First-principles data

IrTe2/monolayer SnSe contact; r2SCAN+rVV10 with HSE06 band edges (remark: this method failed a lab check: a barrier's change between two contacts, against spectra); electron barrier: 1.29 eV; hole barrier: 0.255 eV
MnFe6CoRhPt [P4mm]; r2SCAN meta-GGA; calculated band gap: 0.00 eV
I-4 ZnAl2Se4(100) on Pm-3m CsPbF3(100); r2SCAN+rVV10 with HSE06 band edges; valence offset (film less substrate): -3.13 eV; conduction offset (film less substrate): -2.67 eV
TiSe2(0001) (P-3m1)/Co2B(110) (I4/mcm) interface; r2SCAN+rVV10; work of separation: 1.75 J/m²; shortest distance across: 2.38 Å; contact potential: 0.713 eV
ZrS2 on MgAl2S4; r2SCAN+rVV10; binding energy: 12.9 meV/Å²; spacing: 3.37 Å; interface dipole: 0.112 eV
Pmmn Cu3Sn(001) on Fm-3m NaBr(100); r2SCAN+rVV10 (remark: this method failed a lab check: work of separation); work of separation: 0.301 J/m²
Nb2BS MAX phase; r2SCAN meta-GGA; energy given off on taking up solid Al: 0.52 eV per Al atom; mass that the first step takes up as Al: 8.8 %
(10-10)-oriented CuBeAlSi2S7 surface [P31, no. 144]; r2SCAN meta-GGA; surface energy: 0.42 J/m2